Mo(CO)6 adsorbed on bare C54-TiSi2(001), coverage 0.64 per nm², intact; r²SCAN+rVV10 (remark: the thin slab distorts; the surface is metastable, as it has a lower form; at best metastable, as a reacted form is lower in r2SCAN+rVV10); q_ads (Bader, net) -4.99 e; work function change upon adsorption 0.66 eV
SiMe3Cl adsorbed on hydroxylated hexagonal La2O3(0001), with 10.0 OH per nm², coverage 0.83 per nm², intact; r²SCAN+rVV10 (remark: one of several forms of this termination; the surface is metastable, as it has a lower form; at best metastable, as a reacted form is lower in r2SCAN+rVV10); q_ads (Bader, net) -0.01 e; vacuum level shift ΔE_vac due to adsorption -0.19 eV
CHCHCC on Co/Si-terminated CoSi2(110); rev-vdW-DF2; total net Bader charge summed over the adsorbate atoms -2.38 e; work function change upon adsorption at one adsorbate per 1.21 nm² -0.22 eV; wavenumber of the stiffest harmonic adsorbate mode 3033 cm^-1
pyridine adsorbed on Si(100)-(2×1), with one F on each dimer atom, coverage 0.85 per nm², intact; r²SCAN+rVV10 (remark: at best metastable, as a reacted form is lower in r2SCAN+rVV10); q_ads (Bader, net) 0.05 e; vacuum level shift ΔE_vac due to adsorption -1.73 eV
MoO(PhEt) adsorbed on Mo(110), PhEt: ethylbenzene; rev-vdW-DF2; total net Bader charge summed over the adsorbate atoms -1.88 e; work function change upon adsorption at one adsorbate per 1.75 nm² -0.71 eV; wavenumber of the stiffest harmonic adsorbate mode 3068 cm^-1
CH3NCCH_ads on ruthenium (10-11); rev-vdW-DF2; total net Bader charge summed over the adsorbate atoms -0.79 e; work function change upon adsorption at one adsorbate per 0.93 nm² -0.84 eV; wavenumber of the stiffest harmonic adsorbate mode 3044 cm^-1
Hf(NEtMe)4 adsorbed on β-Si3N4(0001) with 6.0 F and 6.0 NH per nm², coverage 0.67 per nm², intact; r²SCAN+rVV10; q_ads (Bader, net) 0.05 e; vacuum level shift ΔE_vac due to adsorption -0.14 eV
atomic N adsorbed on bare InP(110), coverage 0.68 per nm²; r²SCAN+rVV10 (remark: a bond of the surface opens); q_ads (Bader, net) -1.71 e; vacuum level shift ΔE_vac due to adsorption -0.03 eV; absolute value of the Hirshfeld magnetic moment on the adsorbate 0.30 Bohr magnetons
NH2 on Rh(111) at an initial Cp coverage of 1.3 nm⁻², 1.57 nm² cell; rev-vdW-DF2; total net Bader charge summed over the adsorbate atoms -0.26 e; adsorption-induced work function change -0.22 eV; wavenumber of the stiffest harmonic adsorbate mode 3415 cm^-1
ZrBr4 on unpassivated, bare Cu(111), coverage 1.14 per nm², intact; r²SCAN+rVV10; q_ads (Bader, net) -0.32 e; work function change upon adsorption -0.18 eV
MeCHO adsorbed on diamond(100)-(2×1), with one H on each dimer atom, coverage 0.99 per nm², intact; r²SCAN+rVV10; q_ads (Bader, net) -0.01 e; vacuum level shift ΔE_vac due to adsorption -0.19 eV
star-C4 adsorbed on Ru/Si-terminated CsCl-type RuSi(110), star-C4: three bare carbon atoms around a fourth; rev-vdW-DF2; total net Bader charge summed over the adsorbate atoms -3.39 e; work function change upon adsorption at one adsorbate per 0.97 nm² 0.09 eV; wavenumber of the stiffest harmonic adsorbate mode 1079 cm^-1
Zr(NEtMe)4 adsorbed on fluorinated β-Ga2O3(010), with 2.9 terminal F and 8.7 bridging F per nm², coverage 0.49 per nm², intact; r²SCAN+rVV10 (remark: the surface is metastable, as it has a lower form; a bond of the surface opens); q_ads (Bader, net) 0.54 e; vacuum level shift ΔE_vac due to adsorption -1.54 eV
CH3NHCH2 adsorbed on Ni-terminated δ-Ni2Si(100) (axes b < a < c); rev-vdW-DF2; total net Bader charge summed over the adsorbate atoms -0.14 e; work function change upon adsorption at one adsorbate per 1.05 nm² -0.73 eV; wavenumber of the stiffest harmonic adsorbate mode 3335 cm^-1
clean p(2×2) Ge(100) with tilted (buckled) surface dimers and adsorbed PCl3, coverage 0.78 per nm², intact; r²SCAN+rVV10 (remark: at best metastable, as a reacted form is lower in r2SCAN+rVV10); q_ads (Bader, net) -0.01 e; vacuum level shift ΔE_vac due to adsorption -0.38 eV
Si2Cl6 on Ir(111) precovered with 0.25 ML O in fcc sites, (2×2) cell, coverage 0.98 per nm², intact; r²SCAN+rVV10 (remark: at best metastable, as a reacted form is lower in r2SCAN+rVV10); q_ads (Bader, net) 0.06 e; work function change upon adsorption -0.46 eV
trimethyl(pyrrolidino)silane adsorbed on bare TiN(100), coverage 0.86 per nm², intact; r²SCAN+rVV10; q_ads (Bader, net) -0.08 e; work function change upon adsorption -0.74 eV
SiOC(CH3)(CHC(CH3)(O)) adsorbed on Si-terminated IrSi(011) (axes b < a < c); rev-vdW-DF2; total net Bader charge summed over the adsorbate atoms -0.37 e; work function change upon adsorption at one adsorbate per 1.57 nm² -0.23 eV; wavenumber of the stiffest harmonic adsorbate mode 3059 cm^-1
CN adsorbed on Si-terminated t-WSi2(112); rev-vdW-DF2; total net Bader charge summed over the adsorbate atoms -0.85 e; work function change upon adsorption at one adsorbate per 1.24 nm² 0.77 eV; wavenumber of the stiffest harmonic adsorbate mode 2163 cm^-1
CH2CHC adsorbed on Al-terminated γ-TiAl(110); rev-vdW-DF2; total net Bader charge summed over the adsorbate atoms -2.00 e; work function change upon adsorption at one adsorbate per 1.37 nm² -0.18 eV; wavenumber of the stiffest harmonic adsorbate mode 3108 cm^-1
CH3N(CH3)CH2CHN(CH3)CH3 adsorbed on the NiSi (010) facet terminated by nickel and silicon (b axis shortest, c axis longest); rev-vdW-DF2; total net Bader charge summed over the adsorbate atoms -0.72 e; work function change upon adsorption at one adsorbate per 1.16 nm² -1.87 eV; wavenumber of the stiffest harmonic adsorbate mode 3032 cm^-1
Ir(CH2CHCH2)(CO) on Al/Ir-terminated IrAl(110); rev-vdW-DF2; total net Bader charge summed over the adsorbate atoms -0.86 e; work function change upon adsorption at one adsorbate per 1.02 nm² -0.50 eV; wavenumber of the stiffest harmonic adsorbate mode 3121 cm^-1
Ti(CH3CH(CH3)O)3 adsorbed on Al-terminated Al3Ti(110); rev-vdW-DF2; total net Bader charge summed over the adsorbate atoms -0.66 e; work function change upon adsorption at one adsorbate per 1.87 nm² -0.89 eV; wavenumber of the stiffest harmonic adsorbate mode 3019 cm^-1
surface-bound SiI3 on silicon-terminated Mo5Si3(110); rev-vdW-DF2 (remark: some starts fell apart, so it may be short-lived); total net Bader charge summed over the adsorbate atoms -0.31 e; work function change upon adsorption at one adsorbate per 1.01 nm² 0.07 eV; wavenumber of the stiffest harmonic adsorbate mode 347 cm^-1